{"compound": "amorphous InGaZnO4 with 6.9 OH/nm²", "system": "band of the Si-H stretch of SiH2 bonded to two O (the lower in wavenumber of 2 such; one mode per cell) at the reacting site after the step O-H* + O-SiH2(NEt2)* → (O)2SiH2* + HNEt2 (earlier: SiH2(NEt2)2 binds at O-H and loses NEt2 as HNEt2), 1.2 nm² cell", "method": "r2SCAN+rVV10", "remark": "one small patch, and a learned potential made the glass; the product may have lower forms", "mean length of the stretching bonds [Å]": 1.499, "Cartesian force constant between the bond's two atoms (along the bond) [eV/Å²]": 14.5}